First-principles data

SnS-type PbSnSSe monolayer with Sn and Se on top and Pb and S on the bottom, optimized from a polar starting geometry | PBEsol (remark: not checked against measurements; it has no polar well) | valence-band maximum (VBM) vs. vacuum above the slab -4.380 eV | CB edge position vs. top vacuum level -3.538 eV
dissociation of adsorbed HCOOH into adsorbed COOH and H on the Rh(111) surface precovered with 1.9 MeCp ligands per nm², simulation cell of 1.57 nm² in the surface plane | optB88-vdW//rev-vdW-DF2 (remark: not checked against measurements) | reaction energy with each species adsorbed separately -0.70 eV
wurtzite AlN, vacancy–Y defect pair (V_N–Y_Al), charge -1, spin 1, about Cs symmetry, nucleus: N with 4 Al at 1.86 to 1.95 Å, 3.65 Å from the atom with the most spin, mean of 2 alike | HSE06 (remark: the ground state is unsure) | ¹⁴N principal hyperfine coupling constant (smallest in magnitude) 11.6 MHz | principal component of A(¹⁴N) with the second-largest magnitude 11.7 MHz | ¹⁴N HFC tensor principal value of greatest magnitude 15.4 MHz | core-polarization correction to the ¹⁴N Fermi-contact hyperfine coupling -0.99 MHz
Co₁ on bare wurtzite ZnO(10-10) | rev-vdW-DF2 (remark: the same calculation in r2SCAN+rVV10 missed its lab check on barriers; the search for paths was incomplete; a saddle lies slightly off the traced path; functionals disagree on its spin) | hopping diffusion barrier E_hop along the lowest-barrier direction 0.475 eV | surface migration energy by the hopping mechanism, second easiest direction 1.656 eV
zinc-blende GaAs (space group F-43m), B–As defect pair (B_Ga–As_Ga), charge state +1, total spin 1/2, point group approx. Cs | PBEsol on HSE06 geometries | sum of As atomic spin populations 0.81 electrons | sum of B atomic spin populations 0.02 electrons | sum of Ga atomic spin populations 0.16 electrons
W (space group Pm-3n), substitutional Fe, lowest-energy inequivalent site | RPBE on r²SCAN geometries (remark: not checked against measurements) | dissolution energy of Fe, referenced to bulk Fe 0.42 eV
sublimation Zr2(hmds)2(NMe2)4Cl2(s) → Zr2(hmds)2(NMe2)4Cl2(g), 2 formula units per primitive cell of the C2/c molecular crystal | r²SCAN-D4//rev-vdW-DF2 (remark: the same calculation in rev-vdW-DF2 missed its lab check on differences between like compounds) | magnitude of the static lattice energy (vibrations neglected) 146.7 kJ mol⁻¹ | sublimation enthalpy at 298 K, estimated as the static lattice energy magnitude minus 2RT 141.8 kJ mol⁻¹ | ΔE_disp (D4 part of the static sublimation energy) 111.3 kJ mol⁻¹
substitutional Si on the C site near the interface of SiO2 on the polar faces of 4H-SiC, model 3, 0.5 Å inside 4H-SiC from interface 2, where its C face (000-1) meets SiO2, site bonded to 4 Si | HSE06 (remark: one site in one model) | net spin magnetic moment in charge state 0 0.00 Bohr magnetons | d(Si–O), shortest bond of the Si atom, q = 0 1.632 Å | intrinsic atomic orbital (IAO) partial charge of Si in charge state 0 0.41 e